TiNb2Si6 [C222] / r²SCAN / elastic Debye temperature: 712.5 K
AgRh$_{2}$Sn$_{2}$ [P4/mbm], (101) slab, t$_{film}$ = 11.4 Å / MACE-MPA-0 (machine-learned potential) / surface energy: 0.92 J/m2
N$_{6}$Nb$_{4}$TaV [R3] / HSE / density of states within about 0.4 eV of the Fermi level: 0.149 states/eV per atom
MgZr$_{3}$ [R$\bar{3}$m] / optPBE-vdW / calculated band gap: 0.00 eV
BiPd$_{2}$Te$_{3}$ [P$\bar{3}$m1], P$_{\mathrm{Te}}$, 1/18 substitution / HSEsol / density of states within about 0.4 eV of the Fermi level: 0.381 states/eV per atom
PtY$_{2}$Zn$_{3}$ [Pmm2], Al$_{\mathrm{Zn}}$ (next to 2 Pt and 1 Zn), 1/24 substitution / GGA-PBEsol / density of states within about 0.4 eV of the Fermi level: 0.639 states/eV per atom
AgAu$_{3}$Bi$_{4}$Sr$_{4}$ [P$\bar{4}$3m] / AM05 / transverse speed of sound in a polycrystal: 1.612 km/s / elastic Debye temperature: 172.9 K
RaCrS2 [P4/nmm], (001) surface, 9.1 Å film / GGA-PBEsol / magnetic moment: 0.99 μB/atom
AsCaLi [Pnma], (001) slab, t$_{film}$ = 15.7 Å / HISS / calculated band gap: 1.38 eV
Co5Ga4Al [P4/mmm], (110) surface, 8.0 Å film / LDA / work function: 5.02 eV
ordered LaAgSi$_{0.5}$Sn$_{0.5}$ [P3m1], (11$\bar{2}$0) slab, t$_{film}$ = 9.3 Å / WC (remark: doubtful) / density of states within about 0.2 eV of the Fermi level: 0.396 states/eV per atom
Cu$_{2}$Sc$_{2}$Sn [Cmmm] / GGA-PBEsol / volume: 17.7 Å³/atom
CsRbSbTl [Imm2] / PET-OMat-S (machine-learned potential) / lowest optical phonon at the zone centre (negative if imaginary): 17.43 cm⁻¹
S$_{3}$SeTaTl$_{3}$ [R3m], V$_{\mathrm{Tl}}^{0}$, supercell size: 32 atoms, reference: pure elements / r2SCAN+SOC / formation energy: 1.89 eV
AgF$_{6}$Ru [P$\bar{3}$1c], Fe$_{\mathrm{Ru}}$, 1/6 substitution / HISS (remark: doubtful) / calculated widest gap near the Fermi level: 0.965 eV
Al$_{2}$As$_{3}$In$_{4}$P$_{2}$Sb [Pm] / GGA-PBEsol / reflectance at 589 nm: 39.68 % / refractive index at 589 nm: 4.192 / extinction coefficient at 589 nm: 0.917 / refractive index at 193 nm: 0.971 / extinction coefficient at 193 nm: 2.370
TaMnIr2 [P4/mmm] / TM / density of states within about 0.4 eV of the Fermi level: 0.682 states/eV per atom / spin polarisation near the Fermi level: -34.47 % / largest spin moment on one atom: 2.131 μB
ordered CsI$_{1.5}$Br$_{0.5}$ [Cm] / mTASK (remark: doubtful) / hole mass (harmonic mean over directions): 1.479 m_e
Nb$_{2}$PdS$_{4}$Se$_{2}$ [C2/m], Au$_{\mathrm{Pd}}$, 1/5 substitution / rVV10 / substitution energy: 1.00 eV
PdSr$_{2}$ [I4/mcm], (101) slab, t$_{film}$ = 10.1 Å / r2SCAN+SOC / work function: 2.58 eV
CaO$_{6}$Ra$_{2}$Se [Fm$\bar{3}$m], (110) slab, t$_{film}$ = 11.7 Å / r²SCAN / calculated band gap: 2.11 eV
AgAu$_{4}$Pt [Cmc2$_{1}$], (010) slab, t$_{film}$ = 7.4 Å / r²SCAN (remark: doubtful: the cells may differ in a second way, such as a distortion that only some of them made, so their differences needn't come from the stated change) / density of states within about 0.2 eV of the Fermi level: 0.334 states/eV per atom
AsRh$_{6}$Sn$_{3}$Sr [P$\bar{6}$m2], V$_{\mathrm{Rh}}^{0}$ (11-fold site), supercell size: 33 atoms, reference: pure elements / HSE (remark: doubtful: it includes the strain energy of another functional's geometry) / formation energy: 1.81 eV
In2Al9GeAs2Sb10 [Pm], close pair / HSE (remark: doubtful: it includes the strain energy of another functional's geometry) / interaction energy of the pair (negative for attraction): 0.034 eV